Computed values

1. (100)-oriented LaRuFeP2 surface (space group I-4m2), 9.8 Å thin film: mTASK electronic density of states near the Fermi level (within about 0.2 eV) 0.543 states/eV per atom
2. Li2CaGe (space group Fm-3m): HSE12s+SOC calculated band gap 0.25 eV
3. RuPdP (space group F-43m): r2SCAN formation enthalpy -0.52 eV atom⁻¹
4. ZrTi2VN4 (space group F222), neutral Vac_N defect (next to 3 Ti, 1 V and 2 Zr), 32-atom supercell, referenced to the pure elements: PBEsol defect formation energy 2.60 eV
5. KInAs (space group P-1): BEEF-vdW average electron effective mass 0.17 m0
6. Ir4Pt4Cu3Ni3 (space group P1): r2SCAN calculated band gap 0.00 eV
7. LiYbCu2P2 (space group P-3m1): MS0 electronic density of states near the Fermi level (within about 0.2 eV) 0.057 states/eV per atom
8. In3GaPSb3 (space group Cm): PBEsol V/N 30.5 Å³/atom
9. α-NiMoO4, In_Ni defect (site 2 of 2), on 1 of 4 sublattice sites: PBEsol calculated largest energy gap near the Fermi level 0.699 eV, calculated energy gap between occupied and unoccupied states 0.000 eV; vs measured: undoped NiMoO4 (C2/m): band gap = 2.2 eV
10. CaPd4In2 (space group I4/mcm): PET-OMat-S (machine-learned potential) formation enthalpy -0.61 eV atom⁻¹
11. (100)-oriented V7Cr surface (space group I4/mmm), 10.4 Å thin film: HSE06 calculated band gap 0.00 eV
12. Mg2LaSi2 (space group P4/mmm), neutral Si vacancy, 40-atom cell: MS1 electronic density of states near the Fermi level (within about 0.4 eV) 0.311 states/eV per atom